| formula | symmetry | case | theory | remark | result |
|---|---|---|---|---|---|
| Mo(CH2CHCHCH2)3(a) → Mo(CH2CHCHCH2)2(a) + CH2CHCHCH2(a) on the molybdenum (110) surface | - | - | harmonic transition-state theory on rev-vdW-DF2 | this method missed its lab check on barriers; the barrier may be far too high, as the path may not begin at the reactant's lowest pose; no saddle, as the path falls straight to the products | log10 of the forward rate constant in s⁻¹ (200 °C) -1.6; log10 of the forward rate constant in s⁻¹ (300 °C) 0.9; log10 of the forward rate constant in s⁻¹ (400 °C) 2.7 |
| amorphous ternary oxide containing indium and zinc in a mole ratio of 2 to 1 | - | Zn atom (bonded to 4 O at 1.98 to 2.14 Å), defect-free quenched configuration #4 | r2SCAN | such values missed their lab check; a learned potential made the glass; the sign means little, as η is near 1 | quadrupole coupling C_Q of ⁶⁷Zn 18.3 MHz; field-gradient asymmetry η 0.96 |
| N vacancy with added H and F near the interface of Si3N4 on the polar faces of GaN | - | 1.4 Å deep in GaN, interface 1, Ga-face (0001) GaN/Si3N4 | HSE06 | one site in one model; a lower state of another sort isn't counted; not checked against measurements | binding energy (positive if bound) relative to a free H atom and a free F atom (Fermi level at the CBM of GaN) 6.10 eV |
| amorphous ternary oxide containing gallium and zinc in a mole ratio of 2 to 1 | - | O atom (bonded to 3 Ga and 1 Zn; 2.88 Å from the defect) at interstitial H (charge +1; as a hydroxyl; nearest metals Ga at 2.4 Å, Ga at 2.4 Å, Ga at 2.6 Å, Ga at 2.9 Å and Ga at 2.9 Å) | HSE06 on r²SCAN geometries | such values missed their lab check; a learned potential made the glass; includes a lasting rearrangement of the glass | quadrupole coupling C_Q of ¹⁷O -3.18 MHz |
| alpha-quartz SiO2 | P3221, No. 154 | (Hf_{Si}–Li_{i}) defect complex, charge 0, spin 1/2, about C2 symmetry, nucleus: Hf with 4 O at 1.94 to 2.05 Å, part of the defect and with the most spin | r²SCAN on HSE06 geometries | this charge is never the stable one | net spin on the atom (in its Voronoi cell) 0.587 electrons |
| CoCl2(ad) → CoCl(ad) + Cl(ad) on Al/Co-terminated CoAl(110) precovered with 17.6 × 10¹⁴ Co atoms/cm² | - | surface cell area 0.91 nm² | optB88-vdW//rev-vdW-DF2 | the same calculation in rev-vdW-DF2 missed its lab check on clean surfaces' barriers; an adsorbed state may be short-lived; the barrier may be too high, as the path starts above the reactants' lowest state | reverse activation barrier from the separately adsorbed products 0.55 eV |
| gaseous Sb(SH)2 | - | name: bis(sulfanyl)antimony | binary-encounter-Bethe (BEB) theory on G0W0 levels//ωB97X-D3(BJ) | not checked against measurements | total electron-impact ionization cross section at 50 eV 14.0 Å²; total electron-impact ionization cross section at 70 eV 13.7 Å²; total electron-impact ionization cross section at 100 eV 12.6 Å²; total electron-impact ionization cross section at 200 eV 9.09 Å²; total electron-impact ionization cross section at 500 eV 4.97 Å²; total electron-impact ionization cross section at 1000 eV 2.92 Å² |
| gaseous SiCl2(hmds) | - | name: (bis(trimethylsilyl)amido)dichlorosilicon | ωB97M-V//ωB97X-D3(BJ) | not checked against measurements | adiabatic ionization energy (the cation is rearranged) 5.40 eV |
| Hf at the coincidence interface of Cu(111) with N-terminated WC-type TaN(0001) | - | one solute atom per 0.66 nm², matched at 4:3 surface cells, rotated by 30°, TaN strained by -0.6% and -0.6% | r2SCAN | not checked against measurements; an idealized interface, with no sites tried inside the TaN; may depend strongly on the coverage; the two sides sheared, so it depends on the coverage; the fracture surfaces are metastable | free-surface segregation energy from a substitutional site in bulk Cu (negative if bound) (solute on the Cu fracture surface) -0.10 eV |
| baddeleyite-type HfO2 | - | (La_{Hf}–W_{Hf}) defect complex, charge -2, spin 3/2, about C1 symmetry, nucleus: Hf with 7 O at 2.03 to 2.27 Å, 3.35 Å from the atom with the most spin | r²SCAN on HSE06 geometries | - | net spin on the atom (in its Voronoi cell) 0.014 electrons |
| amorphous Ga-Zn oxide (Ga:Zn = 5:1) | - | Ga atom (bonded to 4 O; 2.93 Å from the defect) at an O vacancy holding one H (charge +1; as H on metal; the missing O was bonded to 2 Ga and 1 Zn; nearest metals Ga at 1.8 Å, Ga at 2.2 Å, Zn at 2.4 Å, Ga at 2.9 Å and Ga at 3.1 Å) | LAK on r²SCAN geometries | such values missed their lab check; a learned potential made the glass | quadrupole coupling C_Q of ⁷¹Ga 14.2 MHz |
| one H2 molecule on free-standing monolayer 1H-MoS2 with two neighbouring S vacancies in the upper face | - | in its physisorption potential well on the upper side | r²SCAN+rVV10 | the molecule can also react with the sheet | H-H bond length in the molecule 0.744 Å; largest displacement of an atom of the sheet 0.00 Å; net spin moment 0.00 μB |
| sulfur diffusion in the Ir lattice | - | - | RPBE+D4 | the same calculation in r2SCAN missed its lab check | energy of the substitutional S above the most stable state of S there 0.00 eV; energy of the pair of substitutional S and a vacancy on Ir sites above the most stable state of S there 1.64 eV |
| Ru | Fm-3m, No. 225 | shear plane (111), shear direction [11-2], constant isotropic confining pressure 8 GPa, all other stresses relaxed, stress and strain zeroed after pressurization | RPBE | - | true shear stress (at 1.4% shear strain) 2.06 GPa; true shear stress (at 3.5% shear strain) 5.06 GPa; true shear stress (at 7% shear strain) 10.2 GPa |
| In-Ga-Zn oxide (amorphous, 1:4:1 metal atomic ratio) | - | Ga atom (bonded to 6 O; 3.44 Å from the defect) at interstitial H (charge -1; as H on metal; nearest metals Ga at 1.6 Å, Zn at 1.8 Å, Ga at 2.8 Å, Ga at 2.9 Å and Ga at 3.0 Å) | r2SCAN | not checked against measurements; a learned potential made the glass; usually not the lowest form at this charge; without the cell's charged background, about 0.2 eV higher per unit of positive charge; with the core hole its sign may differ | initial-state Ga 1s binding-energy shift (relative to its element's mean in the defect-free film) -0.11 eV; initial-state Ga 1s binding-energy shift (relative to the same atom without the defect) -0.07 eV |
| the reaction Rh(PF3)* → Rh* + PF3* on Rh(100) | - | - | r²SCAN+rVV10//rev-vdW-DF2 | the same calculation in rev-vdW-DF2 missed its lab check; a ligand is bound by another atom than usual; the saddle is mainly another motion than the bond's breaking | activation barrier from the adsorbed reactant 0.02 eV |
| Ti2CN | I41/amd, No. 141 | B_{i} migration, at the highest-energy saddle point for 3D diffusion, B coordinated by 1 N and 1 C | r2SCAN | - | vibrational energy ħω of B in the fixed host (lower of two modes across the path) 114 meV; vibrational energy ħω of B in the fixed host (higher of two modes across the path) 149 meV |
| HfF4(100) facet | - | reaction Hf(OH)4* → Hf vacancy + Hf(OH)4(g) at a top Hf atom (originally bonded to 6 F), 1.52 nm² surface cell | r²SCAN+rVV10 | not checked against measurements | desorption energy of the etch product 4.67 eV |
| HfSiO4 | I41/amd, No. 141 | (La_{Hf}–Ti_{Hf}) defect complex, most favourable atomic arrangement for each defect charge | HSE06 | the supercell may bias an open shell's anisotropy; not checked against measurements | slope of the formation energy with tensile biaxial strain in the (001) plane (charge +1, Fermi level at the valence band top) -150 meV/%; slope of the formation energy with tensile strain under uniaxial stress along [100] (charge +1, Fermi level at the valence band top, minimum over orientations) -78 meV/%; slope of the formation energy with tensile strain under uniaxial stress along [100] (charge +1, Fermi level at the valence band top, maximum over orientations) -65 meV/% |
| Al(dmap)I2 adsorbed on Al-terminated Ni2Al3(10-11) | - | dmap: 1-dimethylamino-2-propoxide | rev-vdW-DF2 | some starts fell apart, so it may be short-lived | shortest bond from adsorbate Al to surface Al 2.56 Å; shortest bond from adsorbate O to surface Al 1.92 Å; shortest bond from adsorbate I to surface Al 2.77 Å; longest C-C bond length within the adsorbate 1.54 Å; Al-O bond length within the adsorbate 1.88 Å; C-O bond length within the adsorbate 1.43 Å |
| interstitial O in amorphous In-Ga-Zn oxide (In:Ga:Zn = 4:1:1) | - | at a site where it rests at charge 0 as a peroxide ion, with O bonded to Zn at 2.01 Å, In at 2.21 Å, In at 2.65 Å, and O bonded to In at 2.20 Å, In at 2.26 Å | r2SCAN | a learned potential made the glass; not checked against measurements, and a related check on crystals missed; a single hole may be bound too weakly; one site in one model; includes a lasting rearrangement of the glass | effective correlation energy U -0.72 eV |
| orthorhombic Hf0.5Zr0.5O2 thin film between (111)-oriented TiN electrodes, with 5.6 additional oxygen atoms per square nanometer | - | Hf atom (bonded to 6 O at 2.05 to 2.37 Å and 1 N at 2.09 Å; bonded to the added N; 2.8 Å into the orthorhombic Hf0.5Zr0.5O2 from the electrode's outer plane that the polarization points towards) at interstitial N (1.5 Å outside the electrode's outer plane that the polarization points towards) in a stack | r²SCAN ΔSCF | atoms' shifts narrowly missed their lab check; one small model of the interface; the oxide has a head-to-head domain wall; includes a wider rearrangement of the stack; without the defect, a final state screened by an electron from the metal, up to 1 eV under the poorly screened one; a final state screened by an electron from the metal, up to 1 eV under the poorly screened one; the frozen core made Hf's shifts 21% too large in test molecules | core-level Hf 4f binding-energy shift (relative to the same atom without the defect) -0.47 eV |
| Mo2C | Pbcn, No. 60 | S bound to the Mo vacancy, S at Mo vacancy, 4 Mo and 2 C neighbours, host C displaced off lattice sites, vacancy formation included, S2 gas and elemental Mo references | r²SCAN+rVV10 on rescaled r²SCAN geometries | not checked against measurements | solution energy (without zero-point energy) 1.91 eV; solution energy (with zero-point energy from r2SCAN) 1.94 eV |
| all-amorphous HfO2-on-Al2O3 stack | - | O atom (bonded to 4 Al at 1.81 to 2.04 Å; 4.4 Å from the defect's centre; 4.1 Å into the amorphous Al2O3 from the interface) at an O vacancy (charge +2; 3.1 Å into the amorphous Al2O3 from the interface) in a stack | HSE06 ΔSCF | atoms' shifts narrowly missed their lab check; one small model of the interface; atoms move off their sites; the defect has rebonded away from its first site | core-level O 1s binding-energy shift (relative to the mean line inside the amorphous Al2O3 without the defect) 1.56 eV |
| cubic InP | F-43m, No. 216 | (Se_{P}–V_{P}) defect complex, q = +1, S = 1/2, approximately C1 symmetry | PBEsol on HSE06 geometries | this charge is never the stable one | net spin on all the In atoms 0.62 electrons; net spin on all the P atoms 0.36 electrons; net spin on all the Se atoms 0.02 electrons |
| a-Si3N4 with NH2 and NH surface densities of 4.3 and 4.3 nm⁻² | - | band of the symmetric N-H stretch of weakly hydrogen-bonded NH2 bonded to Si (one mode per cell) at the reacting site after the step N-H* + Hf(NMe2)4 → N-Hf(NMe2)3* + HNMe2, cell area 1.2 nm² | r²SCAN+rVV10 | one small patch, and a learned potential made the glass; the product may have lower forms | mean length of the stretching bonds 1.014 Å; Cartesian force constant between the bond's two atoms (along the bond) 40.7 eV/Å²; hydrogen-bond length from H to N 2.35 Å |
| SiH adsorbed on Si-terminated Mo3Si(110) precovered with 14.8 Si per nm² | - | 1.35 nm² cell | r²SCAN+rVV10//rev-vdW-DF2 | the same calculation in rev-vdW-DF2 missed its lab check on clean surfaces; an adsorbed state may be short-lived; the layer has a lower arrangement that the search missed | formation energy (against SiH4(g) and H2(g)) -0.07 eV; change in adsorption energy from the clean surface (positive if weaker) 0.63 eV |
| rutile TiO2 | - | (H_{i}–H_{i}) defect complex, charge 0, spin 1, about C1 symmetry, nucleus: Ti with 6 O at 1.99 to 2.04 Å, 7.49 Å from the atom with the most spin | PBEsol on HSE06 geometries | - | net spin on the atom (in its Voronoi cell) 0.373 electrons |
| gaseous Sb(SiMe3)Cl2 | - | name: dichloro(trimethylsilyl)antimony | PBE0-D3(BJ)//ωB97X-D3(BJ) | not checked against measurements | vertical ionization energy 8.40 eV; adiabatic ionization energy 7.94 eV; vertical electron affinity 0.39 eV; adiabatic electron affinity 1.75 eV; anion vertical detachment energy 3.39 eV |
| excess bromine atom in a-Ti35Si22N43 | - | mean of per-cell values, not corrected for tunneling | r²SCAN + harmonic transition-state theory | not checked against measurements; a site's energy may be too low, if the glass itself settled; a saddle's energy may be too low, if the glass itself settled; a most stable site has a host atom moved to another place, and a lower one may have been missed; leaves out a cell with no converged saddle; for H in metallic glasses such barriers are mostly above the measured ones; a learned potential made the glass; may be off by several orders of magnitude | log10 of the diffusivity in m²/s (25 °C) -89.9; log10 of the diffusivity in m²/s (100 °C) -73.3; log10 of the diffusivity in m²/s (400 °C) -43.9 |
| diffusion of the Si vacancy along the (103)[010] symmetric tilt grain boundary in C11b MoSi2 | - | - | PBEsol | not checked against measurements | migration barrier in the easiest direction minus the bulk's, plus the segregation energy -1.05 eV |
| a shorted capacitor of polar (Pca21) Hf0.5Zr0.5O2 (001) between O-ended IrO2(100) electrodes | - | 8 cation planes thick, ordered alloy, rutile IrO2 strained to fit the film, abrupt single-domain model, polarization counted from cubic fluorite, with 1/2 O removed for each outermost cation at its top interface, polarized away from the top interface, at the interface that the polarization points toward | r²SCAN+rVV10 | not checked against measurements; the film reconstructed here | areal density of contacts from the film's Zr to the electrode's Ir 7.6 per nm²; shortest length of contacts from the film's Zr to the electrode's Ir 2.91 Å; mean length of contacts from the film's Zr to the electrode's Ir 3.22 Å |